Calculated properties

Q: What does ωB97X-D3(BJ) give for gaseous CBrI3⁻ (doublet, anion of: bromotriiodomethane)?
A: The C-Br distance is 1.936 Å, the shortest C-I distance (center to ligand) is 2.135 Å, the longest C-I distance (center to ligand) is 2.645 Å, the smallest Br-C-I angle is 109 degrees, the largest Br-C-I angle is 110 degrees and the smallest I-C-I angle is 109 degrees.